WMoO6, sheet, +2% biaxial strain in its plane by LDA (remark: doubtful) => electron affinity (EA) 7.58 eV
PdNi6 (R-3m) by MACE-MPA-0 (machine-learned potential) => V/N 11.7 Å3/atom
PbZrSn$_2$O$_6$ (P4mm), at a pressure of 5 GPa by r²SCAN => V/N 13.7 Å3/atom
NiPd$_7$ (Fm$\bar{3}$m), ferromagnetic configuration by r²SCAN => N(E) within ~0.4 eV of E$_F$ 1.407 states/eV per atom, degree of spin polarisation around E$_F$ -47.51 %, maximum atom-resolved spin moment 1.074 Bohr magnetons